Calculations on ordered BaPbHfZr0.5Ti0.5O6 (Fmmm, no. 69) with HSEsol yield a calculated Eg of 4.04 eV. Measurements on Hf0.5Ti0.5O2 (orthorhombic, Pbcn) find an optical gap of 3.42 eV (film, as deposited, indirect allowed transition, XPS Hf:Ti 0.48:0.52, optical absorption). With PBE, we obtain for ordered Hf0.5Ti0.5O2(100) (P21, no. 4) (14.8 Å film) a calculated Eg of 2.35 eV. Calculations on La2YAl3O9 (P-3m1, no. 164) with HSE06@PBE yield a calculated Eg of 4.95 eV. Calculations on SrPtSi(001) (P213, no. 198) (13.1 Å film) with AM05 yield a calculated Eg of 0.00 eV. Calculations on a film with its surfaces parallel to the (100) planes of RbC2N3 (about 9 Å thick, with As for the outermost N) with PBEsol yield a calculated Eg of 2.30 eV. Calculations on CdSnSi2O6 (C2/c, no. 15) with r2SCAN yield a calculated Eg of 3.41 eV. Measurements on bulk HfN (Fm-3m) find a band gap of 0 eV (a metal, no gap). Calculations on the (001) surface of rock-salt HfN (Fm-3m) (11.4 Å film) with r2SCAN yield a calculated Eg of 0.00 eV. As measured, bulk HgSe (F-43m) has a band gap of 0.0 eV (zero-gap material). Calculations on zincblende HgSe(110) (6.6 Å film) with HSE06 yield a calculated Eg of 1.39 eV.